DFT results

* monoclinic BiAs3S6 (space group P21/m, #11): r2SCAN+rVV10 electron density-of-states effective mass 0.93 m₀, effective conduction band density of states (300 K) 2.3e+19 cm^-3, CB1–CB2 separation 0.13 eV, effective hole mass 0.98 m₀, hole DOS effective mass 2.1 m₀, valence-band effective DOS at 300 K 7.6e+19 cm^-3
* monoclinic CrTa2O6 (space group C2/m, #12): r2SCAN+U electron density-of-states effective mass 8.2 m₀, effective conduction band density of states (300 K) 5.9e+20 cm^-3, energy difference from the first conduction band to the next with the same spin 0.32 eV, effective hole mass 25 m₀, hole DOS effective mass 18 m₀, valence-band effective DOS at 300 K 2e+21 cm^-3
* orthorhombic C4H12Cl4N2Pt (space group Cmce, #64): r2SCAN+rVV10 electron density-of-states effective mass 2.6 m₀, effective conduction band density of states (300 K) 1.1e+20 cm^-3, CB1–CB2 separation 0.73 eV, effective hole mass 11 m₀, hole DOS effective mass 14 m₀, valence-band effective DOS at 300 K 1.3e+21 cm^-3
* trigonal Ti3SeCl7 (space group P3, #143): r2SCAN+U+rVV10 electron density-of-states effective mass 11 m₀, effective conduction band density of states (300 K) 9.1e+20 cm^-3, energy difference from the first conduction band to the next with the same spin 0.00 eV, energy separation to the opposite-spin conduction band minimum 0.36 eV, effective hole mass 7.0 m₀, hole DOS effective mass 11 m₀
* K3Cu2Cl9 (space group P-3m1): r²SCAN electron density-of-states effective mass 1.7 m₀, effective conduction band density of states (300 K) 5.4e+19 cm^-3, energy difference from the first conduction band to the next with the same spin 0.45 eV, effective hole mass 2.3 m₀, hole DOS effective mass 6.0 m₀, valence-band effective DOS at 300 K 3.7e+20 cm^-3
* trigonal CsFe(SeO4)2 (space group P-3m1, #164): r2SCAN+U electron density-of-states effective mass 6.0 m₀, effective conduction band density of states (300 K) 3.7e+20 cm^-3, energy difference from the first conduction band to the next with the same spin 0.13 eV, effective hole mass 6.8 m₀, hole DOS effective mass 10 m₀, valence-band effective DOS at 300 K 8.2e+20 cm^-3
* monoclinic Cs2Ag2ZrSe2S2 (space group C2, #5): r2SCAN+rVV10 electron density-of-states effective mass 0.61 m₀, effective conduction band density of states (300 K) 1.2e+19 cm^-3, CB1–CB2 separation 0.60 eV, effective hole mass 0.95 m₀, hole DOS effective mass 2.4 m₀, valence-band effective DOS at 300 K 9.5e+19 cm^-3
* monoclinic YBiTe3 (space group P21/m, #11): r2SCAN+rVV10 electron density-of-states effective mass 1.6 m₀, effective conduction band density of states (300 K) 5e+19 cm^-3, CB1–CB2 separation 0.23 eV, effective hole mass 0.78 m₀, hole DOS effective mass 1.5 m₀, valence-band effective DOS at 300 K 4.5e+19 cm^-3
* K3Cd2PuO6 (space group C2/m): r²SCAN electron density-of-states effective mass 24 m₀, effective conduction band density of states (300 K) 3e+21 cm^-3, energy difference from the first conduction band to the next with the same spin 0.42 eV, effective hole mass 9.5 m₀, hole DOS effective mass 8.1 m₀, valence-band effective DOS at 300 K 5.8e+20 cm^-3
* BaP2 (space group P21/c): r2SCAN+rVV10 electron density-of-states effective mass 0.59 m₀, effective conduction band density of states (300 K) 1.1e+19 cm^-3, CB1–CB2 separation 0.33 eV, effective hole mass 0.95 m₀, hole DOS effective mass 1.1 m₀, valence-band effective DOS at 300 K 2.7e+19 cm^-3
* monoclinic RbLiMgO2 (space group C2/m, #12): r²SCAN electron density-of-states effective mass 0.43 m₀, effective conduction band density of states (300 K) 7e+18 cm^-3, CB1–CB2 separation 1.63 eV, effective hole mass 6.0 m₀, hole DOS effective mass 13 m₀, valence-band effective DOS at 300 K 1.2e+21 cm^-3
* YMgScSe4 (space group Imma): r2SCAN+rVV10 electron density-of-states effective mass 0.48 m₀, effective conduction band density of states (300 K) 8.5e+18 cm^-3, CB1–CB2 separation 0.28 eV, effective hole mass 0.91 m₀, hole DOS effective mass 1.4 m₀, valence-band effective DOS at 300 K 4e+19 cm^-3
* triclinic SrCa7Mn5Ti3O22 (space group P1, #1): r2SCAN+U electron density-of-states effective mass 1.1 m₀, effective conduction band density of states (300 K) 2.7e+19 cm^-3, energy difference from the first conduction band to the next with the same spin 0.34 eV, energy separation to the opposite-spin conduction band minimum 1.06 eV, effective hole mass 3.3 m₀, hole DOS effective mass 2.0 m₀
* tetragonal LaYV2O8 (space group I-4m2, #119): r²SCAN electron density-of-states effective mass 1.3 m₀, effective conduction band density of states (300 K) 3.5e+19 cm^-3, CB1–CB2 separation 0.64 eV, effective hole mass 2.8 m₀, hole DOS effective mass 11 m₀, valence-band effective DOS at 300 K 9.6e+20 cm^-3
* KLa2AgS4 (space group Cmcm): r2SCAN+rVV10 electron density-of-states effective mass 1.4 m₀, effective conduction band density of states (300 K) 4.3e+19 cm^-3, CB1–CB2 separation 0.00 eV, effective hole mass 1.1 m₀, hole DOS effective mass 1.9 m₀, valence-band effective DOS at 300 K 6.5e+19 cm^-3
* triclinic C32H28F6N8O4Zn (space group P-1, #2): r2SCAN+rVV10 electron density-of-states effective mass 7.0 m₀, effective conduction band density of states (300 K) 4.7e+20 cm^-3, CB1–CB2 separation 0.00 eV, effective hole mass 23 m₀, hole DOS effective mass 12 m₀, valence-band effective DOS at 300 K 1e+21 cm^-3
* monoclinic Cs2SrThSe4 (space group P2/m, #10): r2SCAN+rVV10 electron density-of-states effective mass 0.79 m₀, effective conduction band density of states (300 K) 1.8e+19 cm^-3, CB1–CB2 separation 0.92 eV, effective hole mass 1.0 m₀, hole DOS effective mass 1.3 m₀, valence-band effective DOS at 300 K 3.7e+19 cm^-3
* BaNiPaS3 (space group Cmcm): r²SCAN electron density-of-states effective mass 2.0 m₀, effective conduction band density of states (300 K) 7e+19 cm^-3, energy difference from the first conduction band to the next with the same spin 0.00 eV, effective hole mass 2.0 m₀, hole DOS effective mass 3.4 m₀, valence-band effective DOS at 300 K 1.6e+20 cm^-3
* LiMg2ScSe4 (space group P2/m): r²SCAN electron density-of-states effective mass 1.1 m₀, effective conduction band density of states (300 K) 3e+19 cm^-3, CB1–CB2 separation 1.08 eV, effective hole mass 0.79 m₀, hole DOS effective mass 1.5 m₀, valence-band effective DOS at 300 K 4.5e+19 cm^-3
* monoclinic PON (space group Cc, #9): r²SCAN electron density-of-states effective mass 0.82 m₀, effective conduction band density of states (300 K) 1.9e+19 cm^-3, CB1–CB2 separation 0.56 eV, effective hole mass 2.5 m₀, hole DOS effective mass 2.9 m₀, valence-band effective DOS at 300 K 1.3e+20 cm^-3
* monoclinic TlCrGeS3 (space group P21/m, #11): r²SCAN electron density-of-states effective mass 1.3 m₀, effective conduction band density of states (300 K) 3.6e+19 cm^-3, energy difference from the first conduction band to the next with the same spin 0.00 eV, energy separation to the opposite-spin conduction band minimum 0.40 eV, effective hole mass 0.56 m₀, hole DOS effective mass 0.75 m₀
* monoclinic BaPuV2O8 (space group C2/m, #12): r²SCAN electron density-of-states effective mass 20 m₀, effective conduction band density of states (300 K) 2.2e+21 cm^-3, energy difference from the first conduction band to the next with the same spin 0.34 eV, energy separation to the opposite-spin conduction band minimum 0.91 eV, effective hole mass 12 m₀, hole DOS effective mass 10 m₀
* orthorhombic MgNiPt2O6 (space group Cmmm, #65): r2SCAN+U electron density-of-states effective mass 4.1 m₀, effective conduction band density of states (300 K) 2.1e+20 cm^-3, CB1–CB2 separation 0.06 eV, effective hole mass 2.5 m₀, hole DOS effective mass 8.2 m₀, valence-band effective DOS at 300 K 5.9e+20 cm^-3
* AgOs(PO4)2 (space group C2/m): r²SCAN electron density-of-states effective mass 12 m₀, effective conduction band density of states (300 K) 1e+21 cm^-3, energy difference from the first conduction band to the next with the same spin 0.14 eV, effective hole mass 6.8 m₀, hole DOS effective mass 9.9 m₀, valence-band effective DOS at 300 K 7.8e+20 cm^-3